{"formula": "La-Zn-Ag-Pb compound La10ZnAgPb6", "sg": "No. 162", "xc": "DFT (r2SCAN)", "remark": "doubtful: the cell and its end members may not have kept one structure", "ΔH_mix relative to La5ZnPb3 (P63/mcm) and La5AgPb3 (P63/mcm) [meV per atom]": 2.482}